Calculated properties

formula & symmetry & method & R at λ = 450 nm [%] & R at λ = 550 nm [%] & R at λ = 633 nm [%] & R at λ = 650 nm [%] \\
\hline
LaNiRh2 & #166 & r²SCAN & 56 & 60 & 65 & 66 \\
Y6SnP2Se3 & #12 & r²SCAN & 27 & 28 & 30 & 31 \\
Nb3VRu & C2/m & r²SCAN & 59 & 62 & 65 & 65 \\
CuGaAl & #129 & r²SCAN & 72 & 51 & 45 & 48 \\
Ca3Mg2 & #43 & r²SCAN & 67 & 78 & 81 & 81 \\
Mn6GaGe & P-6m2 & r²SCAN & 47 & 49 & 52 & 52 \\
Pt9Zn2Sn & #123 & r²SCAN & 62 & 67 & 63 & 62 \\
La3Cu2In9 & #71 & r²SCAN & 57 & 58 & 59 & 60 \\
SrCu6Al & #71 & r²SCAN & 59 & 67 & 75 & 76 \\
Cu6AuSi & #187 & r²SCAN & 58 & 68 & 75 & 76 \\
La3AgIn12 & P4/mmm & r²SCAN & 71 & 73 & 76 & 76 \\
BaIn6Ga2 & #123 & r²SCAN & 73 & 78 & 76 & 76 \\